DFT results

crystal  system  functional  remark  Bader charge of S (ground state) [e]  Bader charge of S (with the core hole, counting its charge) [e]  adsorbate's gain of Bader electrons with the core hole (which overstates the charge transfer)
amorphous SiO2 with 4.1 OH per nm²  S atom (in C2H5S; bonded to C, and to Si of the surface) of the adsorbed product of the step OH* + EtSH → SEt* + H2O, coverage 0.69 per nm²  r2SCAN on r2SCAN+rVV10 geometries  one small patch, and a learned potential made the glass; the surface is metastable, as it has a lower form; the product may have lower forms  -0.77  -0.41  0.21